First-principles data

O vacancy near the amorphous HfO2/amorphous SiO2 interface, 0.6 Å into the amorphous HfO2 from interface 2, total charge 0, reaction: the O vacancy + H2 → 2 H on its cations by HSE06 + transition-state theory with a kT/h prefactor (remark: one path at one site in one model; not checked against measurements) → log10 kf (kf in s⁻¹, ZPE-corrected) at 125 °C 7.1, log10 kf (kf in s⁻¹, ZPE-corrected) at 400 °C 9.7, log10 kr (s⁻¹, ZPE-corrected, T = 125 °C) -14.0, log10 kr (s⁻¹, ZPE-corrected, T = 400 °C) -2.8
reaction SiH3N(CH3)2* → N(CH3)2* + SiH3* on Co/Si-terminated CoSi(100) precovered with 3.4 N(CH3)2 per nm², 1.17 nm² surface supercell by harmonic transition-state theory on rev-vdW-DF2 (remark: this method missed its lab check on clean surfaces' barriers; the barrier may be too high, as the path starts above the reactants' lowest state; may be too fast, as any rise to the separated fragments isn't counted) → log10 of the reactive uptake coefficient at 300 °C, excluding site blocking by the layer -9.6